Computed values

AgInSnO4 (space group I-4); GGA-PBEsol; shear modulus (Hill average) 6.88 GPa; Young's modulus (Hill average) 19.70 GPa; elastic constant C11 59.60 GPa; elastic constant C12 54.51 GPa; elastic constant C13 47.49 GPa; elastic constant C33 45.72 GPa
GeTiO3 (space group R-3); GGA-PBEsol; shear modulus (Hill average) 20.92 GPa; Young's modulus (Hill average) 53.15 GPa; elastic constant C11 195.9 GPa; elastic constant C12 57.40 GPa; elastic constant C13 6.16 GPa
Ba2In2O5 (space group C2/m); GGA-PBEsol; shear modulus (Hill average) 37.27 GPa; Young's modulus (Hill average) 96.47 GPa; Poisson's ratio (Hill average) 0.294; longitudinal speed of sound in a polycrystal 4.473 km/s; transverse speed of sound in a polycrystal 2.415 km/s
Nb2CuGe (space group P4/mmm); MACE-MPA-0 (machine-learned potential); shear modulus (Hill average) 47.40 GPa; Young's modulus (Hill average) 131.1 GPa; elastic constant C11 220.5 GPa; elastic constant C12 179.6 GPa; elastic constant C13 166.7 GPa; elastic constant C33 208.5 GPa
CdGaSn2 (space group P4/mmm); GGA-PBEsol; shear modulus (Hill average) 3.74 GPa; Young's modulus (Hill average) 10.99 GPa; elastic constant C11 63.10 GPa; elastic constant C12 57.91 GPa; elastic constant C13 51.04 GPa; elastic constant C33 61.51 GPa
MoRhCu (space group Imm2); PET-OMat-S (machine-learned potential); shear modulus (Hill average) 92.80 GPa; Young's modulus (Hill average) 243.8 GPa; Poisson's ratio (Hill average) 0.314; longitudinal speed of sound in a polycrystal 5.704 km/s; transverse speed of sound in a polycrystal 2.973 km/s; elastic Debye temperature 412.6 K
Hf3NbBi2P2 (space group P3m1); PET-OMAD-S (machine-learned potential); shear modulus (Hill average) 59.24 GPa; Young's modulus (Hill average) 152.8 GPa; elastic constant C11 173.4 GPa; elastic constant C12 83.58 GPa; elastic constant C13 100.9 GPa; elastic constant C33 174.4 GPa
In2GaAlP4 (space group P-4m2); GGA-PBEsol; shear modulus (Hill average) 39.26 GPa; Young's modulus (Hill average) 100.4 GPa; elastic constant C11 136.3 GPa; elastic constant C12 32.64 GPa; elastic constant C13 58.14 GPa
AuCuIn2Te4 (space group I-4); GGA-PBEsol; shear modulus (Hill average) 18.19 GPa; Young's modulus (Hill average) 48.73 GPa; elastic constant C11 65.34 GPa; elastic constant C12 43.25 GPa; elastic constant C13 43.20 GPa; elastic constant C33 65.39 GPa
Ti6Al3CN2 (space group C2/m); PET-OMAD-S (machine-learned potential); shear modulus (Hill average) 79.98 GPa; Young's modulus (Hill average) 199.5 GPa; Poisson's ratio (Hill average) 0.247; longitudinal speed of sound in a polycrystal 7.446 km/s; transverse speed of sound in a polycrystal 4.316 km/s; elastic Debye temperature 604.1 K
Sr4Te2BrCl3 (space group Cm); PET-OMat-S+D3(BJ) (machine-learned potential); shear modulus (Hill average) 14.37 GPa; Young's modulus (Hill average) 37.79 GPa; highest zone-centre vibration of the computed cell 184.0 cm⁻¹; energy of mixing from Sr2TeBr2 and Sr2TeCl2 in the P-3m1 structure 5.233 meV/atom; Poisson's ratio (Hill average) 0.315; longitudinal speed of sound in a polycrystal 3.613 km/s
Ca3Mg2Cu2As4 (space group P-3m1); GGA-PBEsol; shear modulus (Hill average) 43.38 GPa; Young's modulus (Hill average) 105.6 GPa; elastic constant C11 141.3 GPa; elastic constant C12 44.31 GPa; elastic constant C13 30.12 GPa
Ti4SiC3 (space group Pm-3m); PET-MAD-S 1.6 (machine-learned potential); shear modulus (Hill average) 157.4 GPa; Young's modulus (Hill average) 374.3 GPa; highest zone-centre vibration of the computed cell 649.6 cm⁻¹; energy of mixing from TiC and TiSi in the Fm-3m structure 343.3 meV/atom; Poisson's ratio (Hill average) 0.189; longitudinal speed of sound in a polycrystal 9.516 km/s
Rb2SrOsO6 (space group Fm-3m); GGA-PBEsol; shear modulus (Hill average) 40.36 GPa; Young's modulus (Hill average) 103.4 GPa; elastic constant C11 169.1 GPa; elastic constant C12 33.82 GPa; elastic constant C44 28.18 GPa; Poisson's ratio (Hill average) 0.281
GaAlBP3 (space group Imm2); GGA-PBEsol; shear modulus (Hill average) 63.36 GPa; Young's modulus (Hill average) 158.1 GPa; Poisson's ratio (Hill average) 0.247; Vickers hardness (empirical estimate) 9.568 GPa; longitudinal speed of sound in a polycrystal 7.634 km/s
Ca4PI5 (space group C2/m); PET-OMat-S (machine-learned potential); shear modulus (Hill average) 11.74 GPa; Young's modulus (Hill average) 28.73 GPa; Poisson's ratio (Hill average) 0.223; longitudinal speed of sound in a polycrystal 2.973 km/s; transverse speed of sound in a polycrystal 1.775 km/s; elastic Debye temperature 175.8 K